Task: estimate the DFT-HSE06 result for orthorhombic In2Se3 (space group #36) (carriers: electrons).
Answer: HSE06 minimum same-k energy spacing from the lowest conduction band to the next near the conduction band minimum (up to 5 eV) 0.30 eV and HSE06-calculated limited DOS effective mass of electrons 0.52 mₑ

Task: estimate the DFT-HSE06 result for orthorhombic Bi2O5Ti (space group #62) (carriers: electrons).
Answer: HSE06 minimum same-k energy spacing from the lowest conduction band to the next near the conduction band minimum (up to 5 eV) 0.00 eV

Task: estimate the DFT-HSE06 result for monoclinic AsIn3Se3 (space group #8).
Answer: HSE06 minimum same-k energy spacing from the lowest conduction band to the next near the conduction band minimum (up to 5 eV) 1.03 eV

Task: estimate the DFT-HSE06 result for trigonal SrTe2Tl2 (space group #164).
Answer: HSE06 minimum same-k energy spacing from the lowest conduction band to the next near the conduction band minimum (up to 5 eV) 1.19 eV and heavier-carrier mean m* from HSE06 0.41 mₑ

Task: estimate the DFT-HSE06 result for rhombohedral Bi2Pb12Se15 (space group #166).
Answer: HSE06 minimum same-k energy spacing from the lowest conduction band to the next near the conduction band minimum (up to 5 eV) 0.05 eV

Q: What does DFT-HSE06 give for orthorhombic ordered PbI1.5Cl0.5 (space group #31) (carriers: electrons)?
A: The HSE06 minimum same-k energy spacing from the lowest conduction band to the next near the conduction band minimum (up to 5 eV) is 0.04 eV and the HSE06-calculated limited DOS effective mass of electrons is 1.33 mₑ.

Task: estimate the DFT-HSE06 result for Zn2SiO4 (space group I-42d).
Answer: HSE06 minimum same-k energy spacing from the lowest conduction band to the next near the conduction band minimum (up to 5 eV) 3.83 eV

Q: What does DFT-HSE06 give for spinel CdAl2O4 (space group Fd-3m)?
A: The HSE06 minimum same-k energy spacing from the lowest conduction band to the next near the conduction band minimum (up to 5 eV) is 4.09 eV.

Q: What does DFT-HSE06 give for orthorhombic GeSe (space group #55) (carriers: electrons)?
A: The HSE06 minimum same-k energy spacing from the lowest conduction band to the next near the conduction band minimum (up to 5 eV) is 0.06 eV, the HSE06 ratio of the largest to the smallest in-plane electron effective mass is 8.6 and the HSE06 conduction-band effective mass m* along the light-mass direction in the layer plane is 0.14 mₑ.

Task: estimate the DFT-HSE06 result for orthorhombic ZnGeN2 (space group Pna21).
Answer: HSE06 minimum same-k energy spacing from the lowest conduction band to the next near the conduction band minimum (up to 5 eV) 2.48 eV

Task: estimate the DFT-HSE06 result for cubic PtSSi (space group #198).
Answer: HSE06 minimum same-k energy spacing from the lowest conduction band to the next near the conduction band minimum (up to 5 eV) 0.12 eV and HSE06-calculated limited DOS effective mass of electrons 6.17 mₑ

Task: estimate the DFT-HSE06 result for hexagonal AsGaSi4 (space group #186).
Answer: HSE06 minimum same-k energy spacing from the lowest conduction band to the next near the conduction band minimum (up to 5 eV) 0.03 eV and HSE06-calculated limited DOS effective mass of electrons 1.57 mₑ